First-principles data

| Crystal | Space group | Method | Remark | Result |
|---|---|---|---|---|
| InGa2As2Sb | P3m1 | r2SCAN | doubtful: differences from other cells or methods may come from unequal k-meshes, smearings or other settings | modulus of rigidity (Hill average) 33.45 GPa; modulus of elasticity (Hill average) 84.13 GPa; stiffness matrix element C11 104.2 GPa; stiffness matrix element C12 37.04 GPa; stiffness matrix element C13 26.92 GPa; stiffness matrix element C33 131.0 GPa |
| Hf6C | P-31m | PET-OMAD-S (machine-learned potential) | - | modulus of rigidity (Hill average) 57.15 GPa; modulus of elasticity (Hill average) 145.5 GPa; stiffness matrix element C11 181.7 GPa; stiffness matrix element C12 69.27 GPa; stiffness matrix element C13 66.22 GPa; stiffness matrix element C33 195.5 GPa |
| AlCu3Pt | Imm2 | SevenNet-l3i5 (machine-learned potential) | - | modulus of rigidity (Hill average) 42.97 GPa; modulus of elasticity (Hill average) 117.9 GPa; ν (Hill average) 0.372; v_L (polycrystal) 4.488 km s⁻¹; polycrystalline shear wave velocity 2.025 km s⁻¹; Debye temperature derived from elastic moduli 288.5 K |
| Ba2NiCu3Si2 | P3m1 | MACE-MPA-0 (machine-learned potential) | - | modulus of rigidity (Hill average) 24.63 GPa; modulus of elasticity (Hill average) 63.96 GPa; stiffness matrix element C11 146.3 GPa; stiffness matrix element C12 51.73 GPa; stiffness matrix element C13 14.20 GPa; stiffness matrix element C33 69.46 GPa |